Task: estimate the RPBE on r2SCAN geometries result for vacancy-mediated migration of silicon in MoC (molybdenum carbide) in P-6m2, hexagonal (substitutional on the Mo site, paired with V_Mo) (remark: the same calculation in r2SCAN missed its lab check).
Answer: activation energy for diffusion with a frozen-in vacancy concentration 1.96 eV

Task: estimate the PBEsol on r2SCAN geometries result for vacancy-mediated migration of titanium in ZrC (zirconium carbide) in Fm-3m, cubic (substitutional on the Zr site, paired with V_Zr) (remark: the same calculation in r2SCAN missed its lab check; a lower path may be missing).
Answer: activation energy for diffusion with a frozen-in vacancy concentration 4.64 eV